Relaxed structures from a DFT study of F at the coincidence interface of Cu(111) with Ti-terminated TiN(111)

They can include metastable forms and reference structures, such as a clean host or a free molecule. Learned potentials proposed many of the starting structures, and made any amorphous part.

A periodic cell (Cu83FN27Ti36), relaxed in r2SCAN with the first 30 atoms held:
147
Lattice="7.5849 4.3791 0 -7.5849 4.3791 0 0 0 24.2582" pbc="T T T"
N 0.834 1.48 19.421
N -1.695 2.94 19.379
N 3.362 2.94 19.379
N -4.223 4.399 19.422
N 0.834 4.399 19.422
N 5.89 4.399 19.422
N -1.695 5.859 19.421
N 3.362 5.859 19.421
N 0.834 7.319 19.379
Ti -2.522 1.507 20.564
Ti 2.535 1.507 20.564
Ti -0.041 2.94 20.564
Ti 5.016 2.94 20.564
Ti -2.522 4.372 20.564
Ti 2.535 4.372 20.564
Ti 0.006 5.886 20.564
Ti 2.488 7.319 20.564
Ti 0.006 8.751 20.564
Cu -0.501 0.865 22.843
Cu -4.088 2.943 22.843
Cu -1.695 2.94 22.771
Cu 0.969 2.943 22.843
Cu 3.362 2.94 22.771
Cu -5.552 5.01 22.843
Cu -0.495 5.01 22.843
Cu 4.561 5.01 22.843
Cu -3.029 5.244 22.843
Cu 2.027 5.244 22.843
Cu -1.56 7.322 22.843
Cu 0.834 7.319 22.771
Cu -2.934 2.188 0.651
Cu -0.419 2.239 0.654
Cu 2.121 2.187 0.655
Cu -6.779 4.393 0.654
Cu -4.222 4.401 0.658
Cu -1.722 4.39 0.651
Cu 0.836 4.399 0.657
Cu 3.333 4.391 0.653
Cu 5.892 4.4 0.656
Cu -2.949 6.618 0.653
Cu -0.406 6.567 0.651
Cu 2.108 6.62 0.652
Cu -1.686 1.48 2.715
Cu 0.836 1.479 2.716
Cu -5.486 3.676 2.718
Cu -2.959 3.666 2.713
Cu -0.428 3.674 2.719
Cu 2.097 3.664 2.72
Cu 4.626 3.674 2.713
Cu -4.215 5.86 2.72
Cu -1.69 5.857 2.704
Cu 0.843 5.859 2.712
Cu 3.365 5.86 2.705
Cu -0.433 8.045 2.716
Cu -0.425 0.748 4.781
Cu -4.215 2.945 4.775
Cu -1.69 2.944 4.766
Cu 0.845 2.944 4.783
Cu 3.373 2.944 4.774
Cu -5.475 5.136 4.783
Cu -2.947 5.128 4.777
Cu -0.418 5.135 4.775
Cu 2.107 5.136 4.774
Cu 4.629 5.132 4.77
Cu -1.695 7.317 4.772
Cu 0.839 7.319 4.765
Cu -2.951 2.22 6.828
Cu -0.427 2.218 6.806
Cu 2.104 2.22 6.847
Cu -6.724 4.396 6.817
Cu -1.671 4.4 6.835
Cu 0.851 4.398 6.85
Cu 3.374 4.4 6.834
Cu 5.894 4.401 6.837
Cu -2.958 6.581 6.837
Cu -0.425 6.603 6.827
Cu 2.104 6.593 6.829
Cu -4.218 4.411 6.853
Cu -1.79 1.505 8.907
Cu -5.445 3.627 8.9
Cu 4.646 3.635 8.9
Cu -2.92 3.717 8.906
Cu -0.406 3.677 8.902
Cu 2.143 3.708 8.909
Cu -4.252 5.877 8.906
Cu -1.674 5.87 8.896
Cu 0.831 5.873 8.902
Cu 3.376 5.865 8.891
Cu -0.397 8.025 8.887
F 0.353 1.378 9.044
Cu -4.089 2.955 10.969
Cu 0.997 2.983 11.017
Cu -5.51 5.045 10.972
Cu -0.476 5.032 10.97
Cu 4.588 5.032 10.965
Cu -2.996 5.262 10.976
Cu 2.064 5.258 10.972
Cu -1.539 7.336 10.977
Cu -0.45 0.897 11.05
Cu -1.695 2.966 11.076
Cu 3.385 2.951 11.056
Cu 0.861 7.339 11.068
Ti -2.518 1.508 13.254
Ti 2.537 1.507 13.258
Ti -0.04 2.936 13.269
Ti 5.017 2.932 13.265
Ti -2.518 4.373 13.27
Ti 2.539 4.37 13.261
Ti 0.01 5.886 13.268
Ti 2.493 7.312 13.261
Ti 0.007 8.743 13.271
N -0.846 1.468 14.422
N -3.388 2.937 14.422
N 1.669 2.937 14.42
N -5.9 4.405 14.417
N -0.845 4.409 14.424
N 4.212 4.406 14.42
N -3.374 5.848 14.424
N 1.685 5.848 14.423
N -0.863 7.314 14.427
Ti 0.836 1.478 15.641
Ti -1.692 2.938 15.648
Ti 3.362 2.937 15.646
Ti -4.223 4.398 15.64
Ti 0.836 4.397 15.641
Ti 5.892 4.399 15.64
Ti -1.693 5.858 15.645
Ti 3.365 5.857 15.64
Ti 0.837 7.318 15.648
N -0.009 0.019 16.915
N -2.536 1.479 16.914
N 2.521 1.479 16.914
N -5.064 2.938 16.914
N -0.008 2.938 16.914
N 5.048 2.939 16.914
N -2.537 4.398 16.915
N 2.521 4.398 16.914
N -0.007 5.858 16.915
Ti -0.85 1.475 18.186
Ti -3.385 2.939 18.185
Ti 1.671 2.938 18.185
Ti -5.906 4.402 18.185
Ti -0.85 4.402 18.186
Ti 4.207 4.402 18.185
Ti -3.378 5.854 18.186
Ti 1.679 5.854 18.185
Ti -0.857 7.318 18.186

A slab (Cu84FN27Ti36, net moment 4.4 μB), relaxed in r2SCAN with the first 30 atoms held:
148
Lattice="7.5849 4.3791 0 -7.5849 4.3791 0 0 0 34.93" pbc="T T F"
N -1.696 2.94 12.618
N 3.361 2.94 12.618
N 0.833 7.319 12.618
N 0.833 1.48 12.66
N -4.224 4.399 12.66
N 0.833 4.399 12.66
N 5.889 4.399 12.66
N -1.696 5.859 12.66
N 3.361 5.859 12.66
Ti -2.523 1.507 13.802
Ti 2.534 1.507 13.802
Ti -0.041 2.94 13.802
Ti 5.015 2.94 13.802
Ti -2.523 4.372 13.802
Ti 2.534 4.372 13.802
Ti 0.006 5.886 13.802
Ti 2.487 7.319 13.802
Ti 0.006 8.751 13.802
Cu -1.696 2.94 16.009
Cu 3.361 2.94 16.009
Cu 0.833 7.319 16.009
Cu -0.502 0.866 16.082
Cu -4.089 2.943 16.082
Cu 0.968 2.943 16.082
Cu -5.553 5.011 16.082
Cu -0.496 5.011 16.082
Cu 4.561 5.011 16.082
Cu -3.03 5.244 16.082
Cu 2.026 5.245 16.082
Cu -1.56 7.322 16.082
F -1.696 2.939 5.212
Ti -0.001 0.004 6.511
Ti -2.541 1.476 6.486
Ti 2.518 1.479 6.515
Ti -5.085 2.939 6.511
Ti -0.005 2.939 6.486
Ti 5.047 2.939 6.515
Ti -2.541 4.403 6.486
Ti 2.518 4.4 6.515
Ti 0 5.875 6.511
N -0.854 1.481 7.641
N -3.379 2.939 7.641
N -0.854 4.398 7.641
N 1.686 2.939 7.657
N -5.908 4.402 7.669
N 4.199 4.39 7.657
N -3.386 5.868 7.657
N 1.677 5.856 7.669
N -0.856 7.318 7.669
Ti 0.831 1.484 8.876
Ti -1.695 2.939 8.871
Ti 3.361 2.939 8.88
Ti -4.219 4.4 8.876
Ti 0.831 4.394 8.875
Ti 5.887 4.403 8.876
Ti -1.698 5.855 8.876
Ti 3.366 5.858 8.876
Ti 0.833 7.318 8.892
N -2.537 1.482 10.149
N 2.518 1.48 10.15
N -0.013 2.94 10.149
N -2.537 4.397 10.149
N -0.011 0.022 10.152
N -5.065 2.94 10.152
N 5.046 2.94 10.15
N 2.518 4.399 10.15
N -0.011 5.857 10.152
Ti -0.851 1.476 11.423
Ti -3.386 2.94 11.423
Ti 1.67 2.94 11.425
Ti -5.907 4.404 11.424
Ti -0.85 4.404 11.423
Ti 4.206 4.404 11.425
Ti -3.379 5.855 11.425
Ti 1.678 5.855 11.424
Ti -0.858 7.319 11.424
Cu -2.936 2.189 18.154
Cu -0.421 2.241 18.154
Cu 2.12 2.189 18.154
Cu -6.779 4.393 18.155
Cu -4.222 4.401 18.158
Cu -1.723 4.393 18.155
Cu 0.835 4.401 18.158
Cu 3.334 4.393 18.154
Cu 5.892 4.401 18.158
Cu -2.949 6.62 18.154
Cu -0.408 6.569 18.154
Cu 2.107 6.62 18.154
Cu -1.688 1.482 20.222
Cu 0.836 1.48 20.215
Cu -5.488 3.675 20.222
Cu -2.961 3.666 20.222
Cu -0.431 3.675 20.222
Cu 2.095 3.667 20.222
Cu 4.625 3.675 20.222
Cu -4.216 5.861 20.222
Cu -1.693 5.859 20.215
Cu 0.84 5.861 20.222
Cu 3.364 5.859 20.215
Cu -0.433 8.046 20.223
Cu -0.429 0.751 22.286
Cu -4.223 2.94 22.286
Cu -1.694 2.941 22.285
Cu 0.834 2.94 22.286
Cu 3.363 2.941 22.285
Cu -5.486 5.132 22.285
Cu -2.957 5.13 22.286
Cu -0.43 5.132 22.285
Cu 2.1 5.13 22.286
Cu 4.627 5.131 22.285
Cu -1.695 7.319 22.286
Cu 0.834 7.32 22.285
Cu -2.955 2.213 24.351
Cu -0.427 2.212 24.352
Cu 2.101 2.213 24.351
Cu -6.748 4.402 24.351
Cu -4.22 4.402 24.351
Cu -1.691 4.402 24.351
Cu 0.837 4.402 24.351
Cu 3.365 4.402 24.351
Cu 5.893 4.402 24.351
Cu -2.955 6.592 24.352
Cu -0.427 6.592 24.351
Cu 2.101 6.592 24.352
Cu -1.688 1.485 26.411
Cu 0.84 1.484 26.41
Cu -5.481 3.674 26.411
Cu -2.953 3.675 26.411
Cu -0.424 3.674 26.411
Cu 2.104 3.675 26.411
Cu 4.633 3.674 26.411
Cu -4.217 5.864 26.411
Cu -1.688 5.864 26.41
Cu 0.84 5.864 26.411
Cu 3.369 5.864 26.41
Cu -0.424 8.054 26.41
Cu -0.424 0.755 28.452
Cu -4.217 2.944 28.452
Cu -1.689 2.944 28.453
Cu 0.839 2.944 28.452
Cu 3.368 2.944 28.453
Cu -5.481 5.134 28.452
Cu -2.953 5.134 28.452
Cu -0.424 5.134 28.452
Cu 2.104 5.134 28.452
Cu 4.632 5.134 28.452
Cu -1.689 7.323 28.452
Cu 0.84 7.324 28.453

A slab (Cu84FN27Ti36, net moment 4.6 μB), relaxed in r2SCAN with the first 30 atoms held:
148
Lattice="7.5849 4.3791 0 -7.5849 4.3791 0 0 0 34.93" pbc="T T F"
N -1.696 2.94 12.618
N 3.361 2.94 12.618
N 0.833 7.319 12.618
N 0.833 1.48 12.66
N -4.224 4.399 12.66
N 0.833 4.399 12.66
N 5.889 4.399 12.66
N -1.696 5.859 12.66
N 3.361 5.859 12.66
Ti -2.523 1.507 13.802
Ti 2.534 1.507 13.802
Ti -0.041 2.94 13.802
Ti 5.015 2.94 13.802
Ti -2.523 4.372 13.802
Ti 2.534 4.372 13.802
Ti 0.006 5.886 13.802
Ti 2.487 7.319 13.802
Ti 0.006 8.751 13.802
Cu -1.696 2.94 16.009
Cu 3.361 2.94 16.009
Cu 0.833 7.319 16.009
Cu -0.502 0.866 16.082
Cu -4.089 2.943 16.082
Cu 0.968 2.943 16.082
Cu -5.553 5.011 16.082
Cu -0.496 5.011 16.082
Cu 4.561 5.011 16.082
Cu -3.03 5.244 16.082
Cu 2.026 5.245 16.082
Cu -1.56 7.322 16.082
F -0.853 1.48 5.149
Ti -0.024 0.045 6.471
Ti -2.509 1.48 6.471
Ti 2.523 1.48 6.514
Ti -5.067 2.939 6.508
Ti -0.025 2.914 6.471
Ti 5.044 2.936 6.514
Ti -2.54 4.403 6.515
Ti 2.519 4.399 6.508
Ti -0.01 5.859 6.508
N -3.38 2.934 7.65
N 1.671 2.941 7.65
N -5.914 4.397 7.65
N -0.849 4.396 7.65
N 4.205 4.404 7.65
N -0.848 7.322 7.65
N -0.853 1.48 7.703
N -3.381 5.859 7.658
N 1.676 5.859 7.656
Ti 0.844 1.479 8.881
Ti -1.701 2.949 8.885
Ti 3.362 2.937 8.88
Ti -4.223 4.401 8.876
Ti 0.831 4.397 8.874
Ti 5.884 4.389 8.881
Ti -1.697 5.859 8.876
Ti 3.364 5.859 8.874
Ti 0.832 7.321 8.878
N -0.01 0.019 10.148
N -2.538 1.48 10.148
N 2.519 1.48 10.15
N -5.068 2.939 10.147
N -0.01 2.94 10.148
N 5.046 2.939 10.15
N 2.518 4.399 10.147
N -0.009 5.86 10.148
N -2.538 4.399 10.15
Ti -0.851 1.476 11.422
Ti -3.387 2.939 11.425
Ti 1.67 2.941 11.425
Ti -5.907 4.403 11.424
Ti -0.849 4.404 11.425
Ti 4.205 4.405 11.425
Ti -3.379 5.855 11.424
Ti 1.678 5.855 11.424
Ti -0.857 7.319 11.425
Cu -2.936 2.189 18.154
Cu -0.421 2.241 18.154
Cu 2.12 2.19 18.154
Cu -6.779 4.393 18.155
Cu -4.222 4.401 18.158
Cu -1.723 4.393 18.155
Cu 0.835 4.401 18.158
Cu 3.334 4.393 18.154
Cu 5.892 4.401 18.158
Cu -2.949 6.62 18.154
Cu -0.408 6.569 18.154
Cu 2.107 6.62 18.154
Cu -1.688 1.482 20.222
Cu 0.836 1.48 20.215
Cu -5.488 3.675 20.222
Cu -2.961 3.666 20.222
Cu -0.431 3.675 20.222
Cu 2.095 3.667 20.223
Cu 4.625 3.675 20.222
Cu -4.216 5.861 20.222
Cu -1.693 5.859 20.215
Cu 0.84 5.861 20.222
Cu 3.364 5.859 20.215
Cu -0.433 8.046 20.222
Cu -0.429 0.751 22.286
Cu -4.223 2.94 22.286
Cu -1.694 2.941 22.285
Cu 0.834 2.94 22.286
Cu 3.363 2.941 22.285
Cu -5.486 5.132 22.285
Cu -2.957 5.13 22.286
Cu -0.43 5.132 22.285
Cu 2.1 5.131 22.286
Cu 4.627 5.131 22.285
Cu -1.695 7.319 22.286
Cu 0.834 7.32 22.285
Cu -2.956 2.213 24.351
Cu -0.427 2.212 24.352
Cu 2.101 2.213 24.351
Cu -6.748 4.402 24.351
Cu -4.22 4.402 24.351
Cu -1.691 4.402 24.351
Cu 0.837 4.402 24.351
Cu 3.365 4.402 24.351
Cu 5.893 4.402 24.351
Cu -2.955 6.592 24.352
Cu -0.427 6.592 24.351
Cu 2.101 6.592 24.352
Cu -1.688 1.485 26.411
Cu 0.84 1.484 26.41
Cu -5.481 3.674 26.411
Cu -2.953 3.675 26.41
Cu -0.424 3.674 26.411
Cu 2.104 3.675 26.411
Cu 4.633 3.674 26.411
Cu -4.217 5.864 26.411
Cu -1.688 5.864 26.41
Cu 0.84 5.864 26.411
Cu 3.369 5.864 26.41
Cu -0.424 8.054 26.41
Cu -0.424 0.755 28.452
Cu -4.217 2.944 28.452
Cu -1.689 2.944 28.453
Cu 0.839 2.944 28.452
Cu 3.368 2.944 28.453
Cu -5.481 5.134 28.452
Cu -2.953 5.134 28.452
Cu -0.424 5.134 28.452
Cu 2.104 5.134 28.452
Cu 4.632 5.134 28.452
Cu -1.689 7.323 28.452
Cu 0.84 7.324 28.453

A slab (Cu84FN27Ti36, net moment 5.6 μB), relaxed in r2SCAN with the first 30 atoms held:
148
Lattice="7.5849 4.3791 0 -7.5849 4.3791 0 0 0 34.93" pbc="T T F"
N -1.696 2.94 12.618
N 3.361 2.94 12.618
N 0.833 7.319 12.618
N 0.833 1.48 12.66
N -4.224 4.399 12.66
N 0.833 4.399 12.66
N 5.889 4.399 12.66
N -1.696 5.859 12.66
N 3.361 5.859 12.66
Ti -2.523 1.507 13.802
Ti 2.534 1.507 13.802
Ti -0.041 2.94 13.802
Ti 5.015 2.94 13.802
Ti -2.523 4.372 13.802
Ti 2.534 4.372 13.802
Ti 0.006 5.886 13.802
Ti 2.487 7.319 13.802
Ti 0.006 8.751 13.802
Cu -1.696 2.94 16.009
Cu 3.361 2.94 16.009
Cu 0.833 7.319 16.009
Cu -0.502 0.866 16.082
Cu -4.089 2.943 16.082
Cu 0.968 2.943 16.082
Cu -5.553 5.011 16.082
Cu -0.496 5.011 16.082
Cu 4.561 5.011 16.082
Cu -3.03 5.244 16.082
Cu 2.026 5.245 16.082
Cu -1.56 7.322 16.082
Ti -0.01 0.02 6.502
Ti -2.538 1.48 6.502
Ti 2.518 1.48 6.502
Ti -5.067 2.939 6.502
Ti -0.01 2.939 6.502
Ti 5.046 2.939 6.502
Ti -2.538 4.399 6.502
Ti 2.518 4.399 6.502
Ti -0.01 5.859 6.502
N -0.853 1.48 7.656
N -3.381 2.939 7.656
N 1.676 2.939 7.656
N -5.91 4.399 7.656
N -0.853 4.399 7.656
N 4.204 4.399 7.656
N -3.381 5.859 7.656
N 1.675 5.859 7.656
N -0.853 7.318 7.656
Ti 0.833 1.479 8.877
Ti -1.696 2.939 8.881
Ti 3.361 2.939 8.881
Ti -4.224 4.399 8.877
Ti 0.833 4.399 8.877
Ti 5.889 4.399 8.877
Ti -1.696 5.859 8.878
Ti 3.361 5.859 8.877
Ti 0.833 7.318 8.881
N -0.01 0.019 10.15
N -2.538 1.48 10.15
N 2.519 1.48 10.15
N -5.067 2.94 10.15
N -0.011 2.94 10.15
N 5.046 2.94 10.15
N -2.538 4.399 10.15
N 2.518 4.399 10.15
N -0.01 5.859 10.15
Ti -0.851 1.476 11.425
Ti -3.386 2.94 11.424
Ti 1.671 2.94 11.424
Ti -5.907 4.404 11.424
Ti -0.851 4.404 11.424
Ti 4.206 4.404 11.424
Ti -3.379 5.855 11.424
Ti 1.678 5.855 11.424
Ti -0.858 7.319 11.424
Cu -2.939 2.187 18.154
Cu -0.423 2.238 18.155
Cu 2.118 2.187 18.154
Cu -6.781 4.391 18.154
Cu -4.224 4.398 18.162
Cu -1.725 4.391 18.155
Cu 0.832 4.398 18.157
Cu 3.332 4.39 18.154
Cu 5.889 4.398 18.157
Cu -2.951 6.617 18.155
Cu -0.41 6.567 18.155
Cu 2.106 6.617 18.155
Cu -1.692 1.478 20.222
Cu 0.832 1.476 20.217
Cu -5.493 3.671 20.225
Cu -2.964 3.662 20.225
Cu -0.434 3.672 20.222
Cu 2.091 3.663 20.223
Cu 4.622 3.672 20.222
Cu -4.22 5.859 20.224
Cu -1.696 5.855 20.216
Cu 0.837 5.857 20.221
Cu 3.36 5.855 20.217
Cu -0.437 8.042 20.222
Cu -0.432 0.745 22.287
Cu -4.227 2.936 22.287
Cu -1.695 2.934 22.289
Cu 0.83 2.935 22.286
Cu 3.358 2.94 22.288
Cu -5.49 5.126 22.286
Cu -2.962 5.125 22.287
Cu -0.435 5.126 22.285
Cu 2.095 5.126 22.286
Cu 4.622 5.127 22.286
Cu -1.7 7.314 22.286
Cu 0.826 7.313 22.289
Cu 0.831 4.396 24.346
Cu 5.888 4.396 24.346
Cu -2.962 2.211 24.351
Cu -0.423 2.2 24.359
Cu 2.099 2.204 24.351
Cu -6.749 4.394 24.351
Cu -4.225 4.396 24.358
Cu -1.701 4.393 24.351
Cu 3.36 4.406 24.358
Cu -2.965 6.583 24.352
Cu -0.441 6.581 24.359
Cu 2.096 6.59 24.352
Cu -1.696 1.477 26.396
Cu 0.851 1.468 26.431
Cu -5.481 3.671 26.434
Cu -2.967 3.671 26.434
Cu -0.432 3.668 26.395
Cu 2.096 3.667 26.395
Cu 4.626 3.665 26.395
Cu -4.224 5.849 26.435
Cu -1.712 5.846 26.43
Cu 0.834 5.857 26.395
Cu 3.362 5.876 26.431
Cu -0.431 8.048 26.395
Cu -0.446 0.741 28.443
Cu -1.662 2.917 28.425
Cu 0.83 2.952 28.443
Cu 3.36 2.976 28.425
Cu -0.418 5.12 28.444
Cu 2.084 5.117 28.443
Cu 4.637 5.117 28.444
Cu -1.695 7.331 28.443
Cu 0.798 7.296 28.424
Cu -4.224 2.863 28.5
Cu -5.552 5.164 28.501
Cu -2.897 5.163 28.498
F -4.228 4.394 29.866

A slab (Cu83FN27Ti36, net moment 4.6 μB), relaxed in r2SCAN with the first 30 atoms held:
147
Lattice="7.5849 4.3791 0 -7.5849 4.3791 0 0 0 34.93" pbc="T T F"
N -1.696 2.94 12.618
N 3.361 2.94 12.618
N 0.833 7.319 12.618
N 0.833 1.48 12.66
N -4.224 4.399 12.66
N 0.833 4.399 12.66
N 5.889 4.399 12.66
N -1.696 5.859 12.66
N 3.361 5.859 12.66
Ti -2.523 1.507 13.802
Ti 2.534 1.507 13.802
Ti -0.041 2.94 13.802
Ti 5.015 2.94 13.802
Ti -2.523 4.372 13.802
Ti 2.534 4.372 13.802
Ti 0.006 5.886 13.802
Ti 2.487 7.319 13.802
Ti 0.006 8.751 13.802
Cu -1.696 2.94 16.009
Cu 3.361 2.94 16.009
Cu 0.833 7.319 16.009
Cu -0.502 0.866 16.082
Cu -4.089 2.943 16.082
Cu 0.968 2.943 16.082
Cu -5.553 5.011 16.082
Cu -0.496 5.011 16.082
Cu 4.561 5.011 16.082
Cu -3.03 5.244 16.082
Cu 2.026 5.245 16.082
Cu -1.56 7.322 16.082
F 1.675 2.939 5.149
Ti -0.012 0.016 6.514
Ti -2.538 1.48 6.508
Ti 2.504 1.505 6.471
Ti -5.067 2.939 6.508
Ti 0.019 2.939 6.471
Ti 5.051 2.939 6.515
Ti -2.538 4.399 6.508
Ti 2.504 4.374 6.471
Ti -0.012 5.863 6.514
N -0.852 1.485 7.65
N -5.905 4.402 7.65
N -0.852 4.394 7.65
N 4.199 4.401 7.65
N -3.386 5.857 7.65
N 1.68 5.856 7.65
N -3.381 2.939 7.656
N 1.676 2.939 7.703
N -0.853 7.319 7.659
Ti 0.827 1.47 8.881
Ti -1.693 2.939 8.878
Ti 3.372 2.939 8.885
Ti -4.225 4.401 8.874
Ti 0.827 4.408 8.881
Ti 5.89 4.397 8.876
Ti -1.695 5.86 8.876
Ti 3.36 5.856 8.874
Ti 0.831 7.318 8.88
N -2.538 1.481 10.148
N 2.519 1.48 10.148
N -5.066 2.94 10.148
N -0.011 2.94 10.148
N -2.538 4.398 10.148
N 2.519 4.399 10.148
N -0.01 0.019 10.15
N 5.046 2.94 10.15
N -0.01 5.86 10.15
Ti -0.851 1.477 11.425
Ti -3.386 2.94 11.424
Ti 1.67 2.94 11.422
Ti -5.906 4.404 11.425
Ti -0.851 4.403 11.425
Ti 4.206 4.405 11.425
Ti -3.379 5.854 11.425
Ti 1.679 5.855 11.425
Ti -0.858 7.319 11.424
Cu -2.938 2.187 18.154
Cu -0.422 2.238 18.155
Cu 2.119 2.187 18.155
Cu -6.78 4.391 18.154
Cu -4.223 4.399 18.157
Cu -1.723 4.391 18.154
Cu 0.833 4.399 18.159
Cu 3.333 4.39 18.155
Cu 5.89 4.398 18.158
Cu -2.951 6.617 18.153
Cu -0.409 6.567 18.153
Cu 2.106 6.618 18.154
Cu -1.69 1.478 20.222
Cu 0.834 1.478 20.217
Cu -5.489 3.673 20.222
Cu -2.962 3.662 20.222
Cu -0.432 3.671 20.225
Cu 2.092 3.663 20.225
Cu 4.623 3.67 20.221
Cu -4.217 5.857 20.222
Cu -1.693 5.855 20.214
Cu 0.839 5.858 20.222
Cu 3.361 5.856 20.214
Cu -0.435 8.043 20.222
Cu -0.432 0.748 22.287
Cu -4.225 2.935 22.283
Cu -1.695 2.934 22.287
Cu 0.831 2.935 22.293
Cu 3.359 2.935 22.287
Cu -5.488 5.128 22.287
Cu -2.956 5.124 22.282
Cu -0.43 5.127 22.287
Cu 2.096 5.125 22.287
Cu 4.621 5.125 22.282
Cu -1.697 7.315 22.283
Cu 0.832 7.319 22.281
Cu -2.958 2.203 24.346
Cu -6.75 4.404 24.35
Cu -4.218 4.398 24.346
Cu -1.686 4.392 24.35
Cu 5.888 4.398 24.346
Cu -2.956 6.582 24.346
Cu -0.426 6.589 24.346
Cu 2.096 6.589 24.346
Cu -0.426 2.208 24.361
Cu 2.097 2.208 24.361
Cu 0.835 4.395 24.36
Cu 3.357 4.393 24.351
Cu -1.683 1.483 26.407
Cu 0.837 1.501 26.446
Cu -5.487 3.668 26.396
Cu -2.953 3.668 26.396
Cu -0.407 3.655 26.446
Cu 2.081 3.656 26.445
Cu 4.626 3.668 26.396
Cu 0.836 5.847 26.407
Cu -4.229 5.862 26.407
Cu -1.691 5.853 26.396
Cu 3.365 5.853 26.396
Cu -0.426 8.049 26.396
Cu -0.442 0.725 28.418
Cu -1.717 2.935 28.418
Cu 3.388 2.934 28.418
Cu -5.471 5.104 28.419
Cu -2.954 5.124 28.446
Cu -0.439 5.147 28.419
Cu 2.11 5.148 28.418
Cu 4.625 5.124 28.445
Cu 0.836 7.318 28.446
Cu -4.221 2.936 28.452
Cu -1.693 7.315 28.452

A slab (Cu84FN27Ti36, net moment 5.6 μB), relaxed in r2SCAN with the first 30 atoms held:
148
Lattice="7.5849 4.3791 0 -7.5849 4.3791 0 0 0 34.93" pbc="T T F"
N -1.696 2.94 12.618
N 3.361 2.94 12.618
N 0.833 7.319 12.618
N 0.833 1.48 12.66
N -4.224 4.399 12.66
N 0.833 4.399 12.66
N 5.889 4.399 12.66
N -1.696 5.859 12.66
N 3.361 5.859 12.66
Ti -2.523 1.507 13.802
Ti 2.534 1.507 13.802
Ti -0.041 2.94 13.802
Ti 5.015 2.94 13.802
Ti -2.523 4.372 13.802
Ti 2.534 4.372 13.802
Ti 0.006 5.886 13.802
Ti 2.487 7.319 13.802
Ti 0.006 8.751 13.802
Cu -1.696 2.94 16.009
Cu 3.361 2.94 16.009
Cu 0.833 7.319 16.009
Cu -0.502 0.866 16.082
Cu -4.089 2.943 16.082
Cu 0.968 2.943 16.082
Cu -5.553 5.011 16.082
Cu -0.496 5.011 16.082
Cu 4.561 5.011 16.082
Cu -3.03 5.244 16.082
Cu 2.026 5.245 16.082
Cu -1.56 7.322 16.082
Ti -0.01 0.02 6.503
Ti -2.538 1.48 6.503
Ti 2.519 1.48 6.503
Ti -5.067 2.94 6.503
Ti -0.01 2.939 6.503
Ti 5.047 2.94 6.503
Ti -2.538 4.399 6.503
Ti 2.519 4.399 6.503
Ti -0.01 5.859 6.503
N -0.853 1.48 7.657
N -3.381 2.939 7.657
N 1.676 2.94 7.657
N -5.909 4.399 7.657
N -0.853 4.399 7.657
N 4.204 4.399 7.657
N -3.381 5.859 7.657
N 1.676 5.859 7.657
N -0.852 7.319 7.657
Ti 0.833 1.48 8.878
Ti -1.695 2.939 8.882
Ti 3.361 2.939 8.882
Ti -4.224 4.399 8.878
Ti 0.833 4.399 8.878
Ti 5.89 4.399 8.878
Ti -1.695 5.859 8.878
Ti 3.361 5.859 8.878
Ti 0.833 7.319 8.882
N -0.01 0.02 10.15
N -2.538 1.48 10.15
N 2.519 1.48 10.15
N -5.067 2.94 10.15
N -0.011 2.94 10.15
N 5.046 2.94 10.15
N -2.538 4.399 10.15
N 2.518 4.399 10.15
N -0.01 5.86 10.15
Ti -0.851 1.476 11.425
Ti -3.386 2.94 11.424
Ti 1.671 2.94 11.424
Ti -5.907 4.404 11.424
Ti -0.85 4.404 11.425
Ti 4.206 4.404 11.424
Ti -3.379 5.855 11.425
Ti 1.678 5.855 11.425
Ti -0.858 7.319 11.424
Cu -2.937 2.189 18.154
Cu -0.422 2.24 18.154
Cu 2.12 2.188 18.155
Cu -6.779 4.391 18.154
Cu -4.223 4.4 18.158
Cu -1.723 4.392 18.154
Cu 0.834 4.4 18.159
Cu 3.334 4.392 18.156
Cu 5.891 4.4 18.158
Cu -2.95 6.619 18.154
Cu -0.409 6.568 18.154
Cu 2.107 6.619 18.154
Cu -1.689 1.481 20.221
Cu 0.834 1.479 20.216
Cu -5.488 3.675 20.223
Cu -2.962 3.666 20.221
Cu -0.432 3.674 20.223
Cu 2.095 3.666 20.223
Cu 4.626 3.674 20.223
Cu -4.216 5.86 20.223
Cu -1.693 5.858 20.216
Cu 0.84 5.861 20.223
Cu 3.363 5.859 20.216
Cu -0.433 8.045 20.221
Cu -0.432 0.749 22.287
Cu -4.223 2.941 22.286
Cu -1.697 2.938 22.286
Cu 0.834 2.939 22.287
Cu 3.362 2.94 22.287
Cu -5.487 5.132 22.285
Cu -2.954 5.128 22.286
Cu -0.429 5.129 22.285
Cu 2.099 5.129 22.287
Cu 4.625 5.13 22.285
Cu -1.693 7.317 22.286
Cu 0.834 7.322 22.286
Cu -4.219 4.409 24.35
Cu -2.955 6.59 24.35
Cu -2.963 2.209 24.352
Cu -0.428 2.211 24.35
Cu 2.101 2.215 24.356
Cu -6.749 4.409 24.351
Cu -1.685 4.396 24.351
Cu 0.84 4.399 24.355
Cu 3.362 4.399 24.357
Cu 5.886 4.396 24.351
Cu -0.42 6.587 24.351
Cu 2.101 6.591 24.35
Cu -1.694 1.48 26.392
Cu 0.84 1.497 26.425
Cu -5.482 3.677 26.392
Cu -2.953 3.672 26.392
Cu -0.413 3.665 26.425
Cu 2.103 3.673 26.441
Cu 4.619 3.665 26.425
Cu -4.217 5.876 26.425
Cu -1.685 5.859 26.391
Cu 0.851 5.856 26.425
Cu 3.356 5.854 26.425
Cu -0.426 8.052 26.392
Cu -0.431 0.741 28.439
Cu -1.702 2.943 28.44
Cu -4.212 2.952 28.439
Cu -5.482 5.098 28.428
Cu -2.947 5.12 28.439
Cu -0.455 5.149 28.428
Cu 4.66 5.149 28.428
Cu -1.677 7.321 28.439
Cu 0.832 7.332 28.44
Cu 0.79 2.915 28.502
Cu 3.416 2.913 28.503
Cu 2.102 5.189 28.502
F 2.105 3.67 29.904
